Computed values

An O atom (bonded to 2 In and 2 Zn at 2.04 to 2.22 Å) in amorphous In-Ga-Zn oxide (In:Ga:Zn = 1:2:1) (defect-free, quenched sample 6) was studied in r²SCAN with semicore states (remark: such values missed their lab check; a learned potential made the glass; the sign means little, as η is near 1), where its quadrupole coupling C_Q of ¹⁷O equals -1.94 MHz. An O atom (bonded to 2 In and 1 Zn; 3.70 Å from the defect) at an O vacancy holding one H (charge +1; as H on metal; the missing O was bonded to 3 In and 1 Zn; nearest metals In at 2.1 Å, In at 2.2 Å, In at 2.6 Å, Zn at 3.3 Å and In at 3.4 Å) in amorphous oxide of In and Zn in the atomic ratio 5:1 was studied in HSE06 on r²SCAN geometries (remark: such values missed their lab check; a learned potential made the glass), where its quadrupole coupling C_Q of ¹⁷O equals 4.16 MHz. An O atom (bonded to 3 In and 1 Zn; 3.14 Å from the defect) at interstitial H (charge -1; as H on metal; nearest metals Zn at 1.6 Å, Zn at 1.8 Å, Zn at 2.5 Å, In at 2.9 Å and Zn at 3.3 Å) in amorphous oxide of In and Zn in the atomic ratio 1:2 was studied in r²SCAN (remark: such values missed their lab check; a learned potential made the glass; usually not the lowest form at this charge), where its quadrupole coupling C_Q of ¹⁷O equals -1.99 MHz and its field-gradient asymmetry η equals 0.54. An O atom (bonded to 1 Ga and 3 Zn at 1.88 to 2.17 Å) in amorphous oxide of Ga and Zn in the atomic ratio 1:2 (no defects, quench #5) was studied in r²SCAN with semicore states (remark: such values missed their lab check; a learned potential made the glass), where its quadrupole coupling C_Q of ¹⁷O equals 1.88 MHz. An O atom (bonded to 1 In and 2 Ga; 3.51 Å from the defect) at an O vacancy (charge +2; the missing O was bonded to 3 In; nearest metals In at 2.2 Å, In at 2.3 Å, In at 2.5 Å, In at 3.4 Å and In at 3.4 Å) in amorphous oxide of In and Ga in the atomic ratio 2:1 was studied in HSE06 on r²SCAN geometries (remark: such values missed their lab check; a learned potential made the glass; the sign means little, as η is near 1), where its quadrupole coupling C_Q of ¹⁷O equals -4.95 MHz. An O atom (bonded to 1 Ga and 3 Zn; 3.39 Å from the defect) at an O vacancy (charge 0; the missing O was bonded to 3 Ga; nearest metals Ga at 1.4 Å, Ga at 2.2 Å, Ga at 2.8 Å, Zn at 3.3 Å and Ga at 3.3 Å) in amorphous Ga-Zn oxide (Ga:Zn = 2:1) was studied in HSE06 on r²SCAN geometries (remark: such values missed their lab check; a learned potential made the glass), where its quadrupole coupling C_Q of ¹⁷O equals -2.29 MHz. An O atom (bonded to 3 In and 1 Ga; 2.72 Å from the defect) at an O vacancy (charge 0; the missing O was bonded to 2 In and 2 Ga; nearest metals Ga at 1.6 Å, In at 2.0 Å, In at 2.2 Å, Ga at 2.2 Å and Zn at 3.5 Å) in a-InGaZnO (In:Ga:Zn = 2:3:1) was studied in HSE06 on r²SCAN geometries (remark: such values missed their lab check; a learned potential made the glass), where its quadrupole coupling C_Q of ¹⁷O equals 0.47 MHz. Within LAK on r²SCAN geometries, an O atom (bonded to 4 Zn; 3.72 Å from the defect) at an O vacancy (charge +2; the missing O was bonded to 4 Zn; nearest metals Zn at 2.1 Å, Zn at 2.4 Å, Zn at 2.5 Å, Zn at 2.5 Å and Zn at 3.0 Å) in amorphous Ga-Zn oxide (Ga:Zn = 1:5) (remark: such values missed their lab check; a learned potential made the glass) is found to have a quadrupole coupling C_Q of ¹⁷O of -1.35 MHz. An O atom (bonded to 1 In, 1 Ga and 1 Zn at 1.83 to 2.14 Å) in a-InGaZnO (In:Ga:Zn = 1:3:2) (no defects, quench #6) was studied in LAK on r²SCAN geometries (remark: such values missed their lab check; a learned potential made the glass), where its quadrupole coupling C_Q of ¹⁷O equals 4.69 MHz. Within HSE06 on r²SCAN geometries, an O atom (bonded to 3 In; 2.95 Å from the defect) at an O vacancy with one H 2.8 Å away (charge -1; as H on metal; the missing O was bonded to 4 In; the metals nearest to the vacant site are In at 1.7 Å, In at 2.0 Å, In at 2.2 Å, In at 2.4 Å and Ga at 3.4 Å) in a-InGaZnO (In:Ga:Zn = 3:2:1) (remark: such values missed their lab check; a learned potential made the glass; it may ionize in a larger cell; metals trap two of the electrons, and in HSE06 such forms are almost never as stable as charge +1) is found to have a quadrupole coupling C_Q of ¹⁷O of 6.18 MHz. An O atom (bonded to 1 In and 3 Zn; 3.59 Å from the defect) at an O vacancy holding two H (charge +2; as one H on metal and a hydroxyl; the missing O was bonded to 4 Zn; nearest metals Zn at 1.9 Å, Zn at 2.0 Å, Zn at 2.2 Å, Zn at 2.4 Å and Zn at 2.7 Å) in amorphous In-Zn oxide (In:Zn = 1:5) was studied in LAK on r²SCAN geometries (remark: such values missed their lab check; a learned potential made the glass), where its quadrupole coupling C_Q of ¹⁷O equals 4.83 MHz. Within r²SCAN, an O atom (bonded to 3 In and 1 Ga; 3.51 Å from the defect) at an O vacancy holding one H (charge +1; as H on metal; the missing O was bonded to 3 In; nearest metals In at 2.2 Å, In at 2.5 Å, In at 2.6 Å, In at 2.8 Å and Ga at 3.0 Å) in amorphous oxide of In and Ga in the atomic ratio 3:1 (remark: such values missed their lab check; a learned potential made the glass) is found to have a quadrupole coupling C_Q of ¹⁷O of 2.17 MHz and a field-gradient asymmetry η of 0.64.